Computed values

According to GGA-PBEsol, ilmenite-type SnMnO₃ (R-3) (remark: not the ground state; doubtful) has a DOS near E_F (about ±0.2 eV) of 0.036 states/eV per atom and a spin polarization near E_F of 87.18 %.
At the LDA+SOC level, ZrMoS₄ (P-6m2) (remark: doubtful) shows a DOS near E_F (about ±0.2 eV) of 0.185 states/eV per atom.